DFT results

[ωB97X-D3(BJ)] gas-phase oxidative addition MoCp2 + GeH4 → MoH(GeH3)Cp2: first reactant's Hirshfeld charge on molybdenum = 0.36 e, bond distance d(Ge–H) (reactant 2, reacting bond) = 1.53 Å, Ge-H Mayer BO (reacting bond, reactant 2) = 0.96, Hirshfeld charge of the germanium atom in the second reactant = 0.24 e
[ωB97X-D3(BJ)] gas-phase reaction MoCp2 + Si(OH)(NH2)3 → MoH(OSi(NH2)3)Cp2, second reactant: a molecular model of a silanol on nitride; surface modeled: silicon nitride: first reactant's Hirshfeld charge on molybdenum = 0.36 e, bond distance d(H–O) (reactant 2, reacting bond) = 0.96 Å, H-O Mayer BO (reacting bond, reactant 2) = 0.94